We ran HSE06 on RbLiCuAlSnS5 (space group P2221) and found that its energy of formation is -1.0 eV per atom.